Calculations on Ca1 Ge1 Ir2 Ti1 in I-4m2, no. 119 with r2SCAN meta-GGA yield a colour CIELAB (L*) of 74, a colour CIELAB (a*) of -4, a colour CIELAB (b*) of -5 and a colour CIELAB (C*) of 6. With r2SCAN meta-GGA, we obtain for Cu2 Ga5 Sc4 in P2/m, no. 10 a colour CIELAB (L*) of 76, a colour CIELAB (a*) of 2, a colour CIELAB (b*) of 1 and a colour CIELAB (C*) of 3.